Calculated properties

Compound & Space group & Functional & Result \\
\hline
Zr$_{5}$Ta & Cm, No. 8 & r²SCAN & average Bader volume of Zr 21.1 Å3; average Bader volume of Ta 28.3 Å3 \\
CaRhF$_{6}$ & P312, No. 149 & r²SCAN & average Bader volume of Ca 12.1 Å3; average Bader volume of Rh 10.4 Å3; average Bader volume of F 15.2 Å3 \\
AgMo$_{3}$O$_{6}$(PO$_{4}$)$_{2}$ & P2$_{1}$/m, No. 11 & r²SCAN+U & average Bader volume of Ag 19.2 Å3; average Bader volume of Mo 9.6 Å3; average Bader volume of P 2.7 Å3; average Bader volume of O 14.5 Å3 \\
Sr$_{2}$CoUO$_{6}$ & P2$_{1}$/c, No. 14 & r²SCAN+U & average Bader volume of Sr 16.4 Å3; average Bader volume of Co 9.3 Å3; average Bader volume of U 13.8 Å3; average Bader volume of O 13.8 Å3 \\
Sr$_{4}$Ce$_{3}$NpN$_{8}$ & R-3m, No. 166 & r²SCAN & average Bader volume of Sr 17.6 Å3; average Bader volume of Ce 17.1 Å3; average Bader volume of Np 17.6 Å3; average Bader volume of N 16.7 Å3 \\
Sc2MnSi2 & C2/m & r²SCAN & average Bader volume of Sc 11.8 Å3; average Bader volume of Mn 15.6 Å3; average Bader volume of Si 23.4 Å3 \\
Sr5Pt2Ag & I4/mcm & r²SCAN & average Bader volume of Sr 24.2 Å3; average Bader volume of Pt 39.7 Å3; average Bader volume of Ag 56.7 Å3 \\
CuMoO$_{3}$F$_{2}$ & P2$_{1}$/m, No. 11 & r²SCAN+U & average Bader volume of Cu 9.8 Å3; average Bader volume of Mo 8.8 Å3; average Bader volume of O 14.8 Å3; average Bader volume of F 12.9 Å3 \\
Ra$_{2}$SrBi$_{2}$ & Cmc2$_{1}$, No. 36 & r²SCAN+rVV10 & average Bader volume of Ra 39.6 Å3; average Bader volume of Sr 23.7 Å3; average Bader volume of Bi 69.3 Å3 \\
C$_{11}$H$_{18}$BNO$_{5}$ & P2$_{1}$, No. 4 & r²SCAN+rVV10 & average Bader volume of C 9.7 Å3; average Bader volume of H 5.1 Å3; average Bader volume of B 2.1 Å3; average Bader volume of O 17.9 Å3; average Bader volume of N 9.9 Å3 \\
ScMnCu$_{4}$Al$_{2}$ & P4/mmm, No. 123 & r²SCAN & average Bader volume of Sc 10.2 Å3; average Bader volume of Mn 11.8 Å3; average Bader volume of Cu 16.9 Å3; average Bader volume of Al 10.5 Å3 \\
NaCaCeBr6 & P-31c & r²SCAN+U & average Bader volume of Na 10.6 Å3; average Bader volume of Ca 13.8 Å3; average Bader volume of Ce 21.0 Å3; average Bader volume of Br 43.3 Å3 \\
AgBiF$_{5}$ & C2/c, No. 15 & r²SCAN & average Bader volume of Ag 16.8 Å3; average Bader volume of Bi 16.9 Å3; average Bader volume of F 16.6 Å3 \\
BaPd$_{5}$P$_{2}$ & Immm, No. 71 & r²SCAN & average Bader volume of Ba 23.8 Å3; average Bader volume of Pd 17.9 Å3; average Bader volume of P 15.0 Å3 \\
Au$_{8}$Zn$_{2}$Al & C2/m, No. 12 & r²SCAN & average Bader volume of Au 19.7 Å3; average Bader volume of Zn 11.2 Å3; average Bader volume of Al 6.1 Å3 \\
NbPd$_{6}$Te & P4/mmm, No. 123 & r²SCAN & average Bader volume of Nb 12.5 Å3; average Bader volume of Pd 16.0 Å3; average Bader volume of Te 20.7 Å3 \\